Simulation summary

Compound; Symmetry; System; Functional; Remark; Surface energy [J/m²]
(11-20)-oriented LaAlSi2 surface; P-3m1; t_film = 4.2 Å; HISS+SOC; doubtful: it includes the strain energy of another functional's geometry; 1.05